| Crystal | Space group | System | Theory | Remark | γ_surf [J/m²] |
|---|---|---|---|---|---|
| KTlTe (102) | Pnma, no. 62 | - | r2SCAN+rVV10 | - | 0.29 |
| NaMgBr2Cl (101) | Pnma, no. 62 | - | r²SCAN | - | 0.25 |
| GdNbO3 (121) | Pca2_1, no. 29 | - | r²SCAN | may be polar | 1.59 |
| LiWN2 | P63/mmc | (10-15) surface | r²SCAN | - | 0.95 |
| CdIn (10-11) | P6_3/mmc, no. 194 | - | r2SCAN+rVV10 | - | 0.54 |
| LiRu7N2 (0001) | R3m, no. 160 | - | r²SCAN | - | 1.28 |
| C15 TaV2 (100) | - | - | r2SCAN+rVV10 | - | 3.33 |
| phosphorus oxynitride (PON) | P4_1, no. 76 | (001) surface plane | r²SCAN | - | 1.28 |
| FeOCl-type titanium nitride bromide (001) | - | - | r2SCAN+rVV10 | - | 0.13 |
| Cs4BiSb3 (10-1) | P-1, no. 2 | - | r²SCAN | perhaps lowered by a distortion | 0.16 |
| monoclinic FePO4 | P21/c | (11-1) surface | r2SCAN+U | - | 0.59 |
| Li4CuAgSb2 (111) | I-42d, no. 122 | - | r2SCAN+rVV10 | - | 0.71 |
| Be2GeO4 | I-42m | (110) surface | r²SCAN | - | 0.69 |
| La2RuN3 | C2/c | (010) surface | r2SCAN+rVV10 | - | 1.14 |
| Cu3Ta7O19 (01-1) | P-1, no. 2 | - | r2SCAN+U | - | 1.22 |
| Te5Se (010) | P2/c, no. 13 | - | r²SCAN | - | 0.08 |
| Ta3Nb (321) | Pm-3n, no. 223 | - | r²SCAN | - | 2.54 |
| Ca6Pd3RhO12 (01-1) | P-1, no. 2 | - | r²SCAN | - | 0.91 |
| Sc2Nb2SnC3 | P63/mmc | (10-11) surface | PBEsol | - | 1.93 |
| Si7C (100) | P-43m, no. 215 | - | r²SCAN | - | 1.34 |
| CsKAs (10-11) | P6_3/mmc, no. 194 | - | r2SCAN+rVV10 | may be polar | 0.25 |
| Li3Mn3Sn2 (110) | Cmmm, no. 65 | - | r²SCAN | - | 0.87 |
| Cu3Al4Si4 (150) | Ibam, no. 72 | - | r²SCAN | - | 0.93 |
| Y3AlB | Pm-3m | (110) surface | r²SCAN | - | 1.13 |